Calculated properties

- Si-I, tin–zinc complex (Sn_Si–Zn_Si), charge 0: r²SCAN (remark: such values missed their lab check; one k-point can split like atoms by about 0.3 eV; the frozen core may make Si's shifts 10 to 20% too large) initial-state chemical shift of the Si 2p binding energy with respect to the defect-free host, averaged over 2 atoms located 2.8 Å from the center of the defect -0.44 eV, ΔEB(Si 2p) w.r.t. perfect bulk (initial-state approx., 1 atom, 2.9 Å from defect center) -0.61 eV, initial-state chemical shift of the Si 2p binding energy with respect to the defect-free host, averaged over 2 atoms located 3.2 Å from the center of the defect 0.05 eV, ΔEB(Si 2p) w.r.t. perfect bulk (initial-state approx., 1 atom, 3.3 Å from defect center) -0.01 eV, initial-state chemical shift of the Si 2p binding energy with respect to the defect-free host, averaged over 3 atoms located 4.0 Å from the center of the defect -0.14 eV, initial-state chemical shift of the Si 2p binding energy with respect to the defect-free host, averaged over 2 atoms located 4.6 Å from the center of the defect 0.06 eV
- 4H-SiC, oxygen–vacancy complex (O_C–V_Si), 4H polytype, charge -2, on the Si site with 4 C at 1.88 to 1.89 Å and the C site with 4 Si at 1.88 to 1.90 Å: r²SCAN (remark: such values missed their lab check; the frozen core may make Si's shifts 10 to 20% too large) initial-state Si 2p core-level binding energy shift relative to the pristine crystal, averaged over 2 atoms at 2.3 Å from the defect center (lower value of 2 inequivalent site types at that distance) 0.38 eV, Si 2p BE(defective) − BE(pristine), initial state only, single atom, higher-valued of 2 kinds of site at 2.3 Å from the defect centre 0.42 eV, initial-state Si 2p core-level binding energy shift relative to the pristine crystal, averaged over 3 atoms at 3.2 Å from the defect center (lower value of 2 inequivalent site types at that distance) -1.23 eV, average initial-state Si 2p core-level shift (CLS, binding-energy scale) from pristine bulk for 2 atoms in the shell 3.2 Å from the defect center, higher in value of the shell's 2 environments -1.13 eV, initial-state Si 2p core-level binding energy shift relative to the pristine crystal, averaged over 2 atoms at 4.0 Å from the defect center (lower value of 2 inequivalent site types at that distance) -1.24 eV, Si 2p BE(defective) − BE(pristine), initial state only, single atom, higher-valued of 2 kinds of site at 4.0 Å from the defect centre -1.19 eV
- alpha-quartz SiO₂, sulfur–tin complex (S_O–Sn_Si), charge 0: r²SCAN (remark: such values missed their lab check) ΔEB(Si 2p) w.r.t. perfect bulk (initial-state approx., 1 atom, 3.7 Å from defect center) 0.05 eV, ΔEB(O 1s) w.r.t. perfect bulk (initial-state approx., 1 atom, 3.8 Å from defect center) 0.00 eV, ΔEB(Si 2p) w.r.t. perfect bulk (initial-state approx., 1 atom, 3.9 Å from defect center) -0.11 eV, ΔEB(Si 2p) w.r.t. perfect bulk (initial-state approx., 1 atom, 4.0 Å from defect center) 0.13 eV